Computed values

crystal & symmetry & functional & net moment [μB/atom] \\
\hline
Sb2O3 & P42/nmc & r2SCAN+rVV10 & 0.00 \\